Task: estimate the EAM (force field) result for Co5Pd2Ni [R3m].
Answer: isotropic shear modulus μ (Hill approximation) 58.41 GPa, Hill Young's modulus EH 157.3 GPa, C11 268.6 GPa, C12 130.4 GPa, C13 112.0 GPa and C33 289.1 GPa

Q: What does SevenNet-l3i5+D3(BJ) (machine-learned potential) give for tetragonal Cs2NaLaBr2Cl4 [I4/mmm, no. 139]?
A: The enthalpy of formation is -2.2 eV per atom.